Computed values

GGA-PBE gives a substitutional B impurity at the Si site (B_Si) (site 2 of 2) in ordered Ge0.5Si2.5N4 (I-4, #82) (site fraction 1/20) a net spin magnetisation per cell of 1 Bohr magnetons and a largest single-site spin moment (m_max) of 0.059 Bohr magnetons.
GGA-PBE gives a neutral Ge vacancy defect (Vac_Ge) in GeSi2N4 (P2_1/m, #11) (28-atom supercell) a net spin magnetisation per cell of 3.942 Bohr magnetons and a largest single-site spin moment (m_max) of 0.679 Bohr magnetons.